At the DFT (r2SCAN) level, monoclinic Nd₅O₄(TeO₃)₂Cl₃ (C2/m, monoclinic) shows a single-crystal elastic constant C11 of 145 GPa, a single-crystal elastic constant C12 of 67.3 GPa, a single-crystal elastic constant C13 of 26.5 GPa, a single-crystal elastic constant C22 of 145 GPa, a single-crystal elastic constant C23 of 22.9 GPa and a single-crystal elastic constant C33 of 86.1 GPa. At the DFT (r2SCAN) level, monoclinic Au₂InGaO₆ (C2/c, monoclinic) shows a single-crystal elastic constant C11 of 402 GPa, a single-crystal elastic constant C12 of 136 GPa, a single-crystal elastic constant C13 of 132 GPa, a single-crystal elastic constant C22 of 330 GPa, a single-crystal elastic constant C23 of 69.6 GPa and a single-crystal elastic constant C33 of 177 GPa. At the DFT (r2SCAN) level, thortveitite-type In₂Si₂O₇ shows a single-crystal elastic constant C44 of 95.6 GPa, a single-crystal elastic constant C55 of 79.1 GPa, a single-crystal elastic constant C66 of 52.9 GPa, a single-crystal elastic constant C15 of 5.7 GPa, a single-crystal elastic constant C25 of 30.0 GPa and a single-crystal elastic constant C35 of 12.5 GPa. At the DFT (r2SCAN) level, ScGa7N8 (Cm) shows a single-crystal elastic constant C44 of 95.3 GPa, a single-crystal elastic constant C55 of 85.1 GPa, a single-crystal elastic constant C66 of 86.1 GPa, a single-crystal elastic constant C15 of -1.3 GPa, a single-crystal elastic constant C25 of 2.7 GPa and a single-crystal elastic constant C35 of -0.7 GPa. At the r²SCAN+rVV10 level, monoclinic K₂US₃ (C2/m, monoclinic) shows a single-crystal elastic constant C46 of 8.9 GPa. According to r²SCAN+U, monoclinic Mn₂Ge₂O₇ (C2/m, monoclinic) (remark: elastically unstable) has a single-crystal elastic constant C46 of -58.5 GPa. According to DFT (r2SCAN), ZnB9N (R-3m) has a single-crystal elastic constant C11 of 460 GPa, a single-crystal elastic constant C12 of 104 GPa, a single-crystal elastic constant C13 of 118 GPa, a single-crystal elastic constant C33 of 365 GPa, a single-crystal elastic constant C44 of 170 GPa and a single-crystal elastic constant C14 of -31.2 GPa. According to DFT (r2SCAN), monoclinic TiPd₂Au₄ (C2/m, monoclinic) has a single-crystal elastic constant C46 of 1.0 GPa. According to r²SCAN+rVV10, monoclinic TaF₅ (C2/m, monoclinic) has a single-crystal elastic constant C11 of 46.7 GPa, a single-crystal elastic constant C12 of 10.3 GPa, a single-crystal elastic constant C13 of 6.4 GPa, a single-crystal elastic constant C22 of 45.1 GPa, a single-crystal elastic constant C23 of 9.0 GPa and a single-crystal elastic constant C33 of 38.8 GPa. According to DFT (r2SCAN), tetragonal Sr₂MgGa₃Sn₄ (P4̄m2, tetragonal) has a single-crystal elastic constant C11 of 59.0 GPa, a single-crystal elastic constant C12 of 49.4 GPa, a single-crystal elastic constant C13 of 32.8 GPa, a single-crystal elastic constant C33 of 66.1 GPa, a single-crystal elastic constant C44 of 21.0 GPa and a single-crystal elastic constant C66 of 7.8 GPa. At the DFT (r2SCAN) level, trigonal MgTiPt (P3̄m1, trigonal) shows a single-crystal elastic constant C11 of 227 GPa, a single-crystal elastic constant C12 of 96.7 GPa, a single-crystal elastic constant C13 of 70.5 GPa, a single-crystal elastic constant C33 of 169 GPa, a single-crystal elastic constant C44 of 34.0 GPa and a single-crystal elastic constant C14 of -2.1 GPa. According to DFT (r2SCAN), YO2 (P-1) has a single-crystal elastic constant C24 of 9.4 GPa, a single-crystal elastic constant C25 of 2.3 GPa, a single-crystal elastic constant C26 of 10.6 GPa, a single-crystal elastic constant C34 of 4.8 GPa, a single-crystal elastic constant C35 of 21.8 GPa and a single-crystal elastic constant C36 of 4.8 GPa.